rev-vdW-DF2 gives the band of the C-C stretch of CH3 bonded to C (mixed with the N-C stretch of CH2 bonded to C and N; the lower in wavenumber of 2 such; 2 modes per cell) at the reacting site after the step Si-H* + Hf(NEtMe)4 → Si-Hf(NEtMe)3* + HNEtMe on dimerized 2×1 (100) surface of Si$_{0.5}$Ge$_{0.5}$ with one hydrogen atom chemisorbed on each dimer atom (1.2 nm² supercell) (remark: one random arrangement of the alloy; the product may have lower forms) a harmonic wavenumber (intensity-weighted mean) of 876 cm-1.

r2SCAN meta-GGA predicts that a P$_{\mathrm{i}}$ center in GaP (gallium monophosphide) (charge -1, C2 symmetry, further mode above the host's phonon bands: the highest of 2, largest on a P with 4 Ga as neighbours) has a harmonic wavenumber of 420 cm-1.

DFT (PBEsol) gives the band of the bend of OH bonded to Si (mixed with the Si-O stretch of OH bonded to Si; motion of the slab's own bonds; the lower in wavenumber of 2 such; 2 modes per cell) at the reacting site after the step Hf-O-H* + HfCl4 → Hf-O-HfCl3* + HCl (earlier: HfCl4 binds at O-H and loses Cl as HCl, then H2O replaces the grafted group's Cl with OH, releasing HCl (three times)) on α-cristobalite SiO2(101) with 4.9 single silanols per nm² (1.6 nm² cell) (remark: such values missed their lab check in r2SCAN+rVV10; the product may have lower forms) a harmonic wavenumber (intensity-weighted mean) of 860 cm-1.

rev-vdW-DF2 predicts that the band of the bend of OH bonded to two Hf (the highest in wavenumber of 4 such; 3 modes per cell) at the reacting site before the step O-H* + (O)2HfCl2* → (O)3HfCl* + HCl (earlier: HfCl4 binds at O-H and loses Cl as HCl, then the grafted group loses Cl as HCl to another O-H; one surface proton had also moved) on hydroxylated monoclinic HfO$_{2}$(001) (bridging OH density 7.6 nm⁻²) (1.1 nm² supercell) (remark: such values missed their lab check in r2SCAN+rVV10) has a harmonic wavenumber (intensity-weighted mean) of 1134 cm-1.